Simulation summary

compound	symmetry	method	remark	result
orthorhombic GaO3Pr	Pnma	HSE	4f levels left out	calculated minimum direct band gap 5.56 eV
cubic BaKLaO6W	F-43m	HSE	-	calculated minimum direct band gap 4.01 eV; calculated E_g^SOC 3.97 eV; ρ_calc 6.27 g/cm³; ΔE vs. competing phases 45 meV/atom
SrTa6O16	Amm2	r²SCANh	-	calculated minimum direct band gap 4.40 eV; calculated E_g^SOC 3.71 eV; ρ_calc 8.07 g/cm³; ΔE vs. competing phases 14 meV/atom
orthorhombic AsPSnZn	I2_12_12_1	HSE	-	calculated minimum direct band gap 1.14 eV; calculated E_g^SOC 1.07 eV